Computed values

## Ru (P6$_3$/mmc), cleavage fracture on a (0001) plane decorated with Cd_Ru substitutional defects, 3.95 Cd per nm² or 1 per 4 primitive cells of the plane, neutral cell, cut between atomic planes 2.13 Å apart
PBEsol on rescaled r2SCAN geometries results
remark: not checked against measurements; may be of another magnetic state
relaxed W$_{sep}$ (total for the two surfaces): 4.63 J m⁻²

## adsorbate-free W(110), surface W atom (bonded to H and 10 W, and to 2 C of the adsorbate; 0.1 Å above the adsorbate-free surface's top heavy atom) beside reacted SiH2(NEt2)2 (split into C8H21N2Si (on W) and H (on W)), coverage 0.67 per nm²
r2SCAN+rVV10 results
remark: other products may be lower
bonded W–H distance: 2.06 Å
shortest W-W bond distance: 2.71 Å
W-W bond length (max): 3.19 Å
length of the shortest tungsten–carbon bond to the adsorbate: 2.48 Å
maximum W–C bond distance to the adsorbate: 2.58 Å